Computed values

* HfO2 in P4_2/nmc, erbium at the hafnium position: r²SCAN erbium displacement from the lattice site in the +1 charge state 0.11 Å